{"compound": "ordered Ba0.5Sr0.5CdCr2O8", "space_group": "P-4m2", "method": "PBEsol+U", "remark": "doubtful: it includes the strain energy of another functional's geometry", "enthalpy of mixing ΔH_mix from the I-4m2 end members SrCdCr2O8 and BaCdCr2O8 [meV/atom]": 3.145}